First-principles data

Compound  Symmetry  Case  Theory  Remark  Result
gaseous Mn(CO)2  -  name: dicarbonylmanganese  ωB97M-V//ωB97X-D3(BJ)  -  spin multiplicity of the ground state 4
gas-phase dissociative ionization e⁻ + Zn(vinyl)2 → Zn(vinyl) + C2H3⁺ + 2 e⁻  -  -  PBE0-D3(BJ)//ωB97X-D3(BJ)  not checked against measurements  thermochemical threshold at 0 K 12.08 eV
GaCuHf  P6_3/mmc, no. 194  r2SCAN structure  LAK + Boltzmann transport with a constant mean free path  the same calculation in r2SCAN missed its lab check; the lattice has imaginary phonons at 295 K in one or more functionals  apparent carrier conc. n_Hall at 295 K (from magnitude of avg. R_H) 2.89 ×10²² cm⁻³; Hall mobility per nm of mean free path at 295 K 2.06 cm2/V·s
4H-SiC  -  B_Si-B_C pair, 4H polytype, charge -1, spin 1/2, on the hexagonal site of Si and the quasi-cubic site of C, about Cs symmetry, nucleus: C with 4 Si at 1.88 to 1.91 Å, 3.14 Å from the atom with the most spin, mean of 2 alike  hybrid DFT (HSE06)  -  ¹³C hyperfine A-tensor eigenvalue closest to zero 5.99 MHz; A(¹³C) principal value (second largest in magnitude) 6.18 MHz; ¹³C hyperfine tensor eigenvalue with the largest absolute value 17.1 MHz; core-polarization contribution to the ¹³C isotropic hyperfine coupling constant -3.97 MHz
hydroxylated monoclinic HfO2 (-111) facet with 2.3 terminal OH and 2.3 μ-OH groups per nm²  -  I atom (in HHfI2O; bonded to Hf, and to Hf of the surface; accepting an H bond from O) of the adsorbed product of the step O-HfI3* + H2O → O-HfI2(OH)* + HI (earlier: HfI4 binds at O-H and loses I as HI), coverage 0.76 per nm²  r²SCAN+rVV10  the product may have lower forms  I-Hf bond distance 3.07 Å; I–Hf bond length to the surface 3.11 Å; H···acceptor distance of the hydrogen bond accepted from O 2.93 Å; z − z(top heavy atom of the adsorbate-free surface) 1.4 Å
Si–O bond cleavage in the silicon oxynitride cluster model Si(NH2)3-OSiH3 by HF2⁻ in aqueous solution  -  3 further explicit waters, etchant at 1 mol/L, associative path  ωB97M-V/C-PCM//B3LYP-D4  this method missed its lab check; the change with temperature is unreliable; probably overstates the barrier, as another protonated group would leave first  log₁₀(k_TST/s⁻¹) per bond (80 °C, [etchant] = 1 M) 1.4
amorphous In-Ga-Zn-O (In:Ga:Zn = 5:1:3)  -  O atom (of a hydroxyl; neighbours Ga at 1.84 Å (which has 4 O), Zn at 2.14 Å (5 O), In at 2.28 Å (4 O); H at 1.026 Å; 1.03 Å from the defect) at interstitial H (charge -1; as a hydroxyl; nearest metals Ga at 2.4 Å, Ga at 2.6 Å, Zn at 2.6 Å, In at 2.7 Å and In at 2.8 Å)  LAK ΔSCF on r²SCAN geometries  a learned potential made the glass; it may ionize in a larger cell; metals trap two of the electrons, and in HSE06 such forms are almost never as stable as charge +1; includes a lasting rearrangement of the glass; without the cell's charged background, about 0.2 eV higher per unit of positive charge  O 1s BE shift vs. mean O BE of the defect-free film 1.92 eV
bare NiAl (110) substrate  -  surface Al atom (bonded to 2 Ni and Al, and to 2 F and Cl of the adsorbate; 1.5 Å above the adsorbate-free surface's top heavy atom) beside reacted ClF3 (split into Cl (on Al and Ni) and 3 × F (on Al)), coverage 1.08 per nm²  r²SCAN+rVV10  other products may be lower  shortest Al–Ni bond length 2.37 Å; maximum bond distance r_max(Al–Ni) 2.74 Å; interatomic distance between bonded Al atoms 2.90 Å; min. Al-F bond length (F in adsorbate) 1.65 Å; longest Al–F(ads) bond length 1.85 Å; interatomic distance of the Al-Cl bond (substrate to adsorbate) 2.34 Å
dissociation of adsorbed SiH3F into adsorbed SiH2F and H on Mo(110)  -  -  optB88-vdW//rev-vdW-DF2  not checked against measurements  reaction energy with each species adsorbed separately -0.35 eV
the reaction AlCl3* → AlCl2* + Cl* on Al/Sc-terminated Al3Sc(111)  -  -  harmonic transition-state theory on rev-vdW-DF2  this method missed its lab check on barriers  log10(k_1/s⁻¹), forward step, T = 200 °C 11.8; log10(k_1/s⁻¹), forward step, T = 300 °C 11.9; log10(k_1/s⁻¹), forward step, T = 400 °C 12.0; log10 of the reverse rate constant in s⁻¹ at 300 °C, per site at unit coverages 9.8; log₁₀ of the surface reaction probability per collision from the gas phase at 300 °C 0.0
pristine Cu(111)  -  Ru atom (in C8H8O2Ru; bonded to 6 C, and to 3 Cu of the surface) of reacted tricarbonyl(1,3-cyclohexadiene)ruthenium (split into C8H8O2Ru (on Cu) and CO (on Cu)), coverage 1.14 per nm²  RPBE ΔSCF on r²SCAN+rVV10 geometries  its lab check passed, but had no case like this; its calibration, in a metal, may not carry over; other products may be lower; less sure for a transition metal in a compound  Ru 3d5/2 BE (vs. E_F, one-point calibration to experiment) 280.46 eV
methylated amorphous SiO2 with 2.8 × 10¹⁴ Si-CH3/cm² and 1.4 × 10¹⁴ OH/cm² (SiOCH model)  -  trimethylaluminium adsorbed, 1.45 nm² cell  transition-state theory on optB88-vdW//r²SCAN+rVV10  not checked against measurements; one patch of a glass that a learned potential made; the slab may have a lower form  E_a(molecular desorption, 250 °C) in the Arrhenius rate law 0.91 eV; common logarithm of k_des in s⁻¹ for the molecularly adsorbed species leaving intact at 150 °C 7.0; common logarithm of k_des in s⁻¹ for the molecularly adsorbed species leaving intact at 250 °C 9.1; common logarithm of k_des in s⁻¹ for the molecularly adsorbed species leaving intact at 350 °C 10.5; common logarithm of k_des in s⁻¹ for the molecularly adsorbed species leaving intact at 450 °C 11.5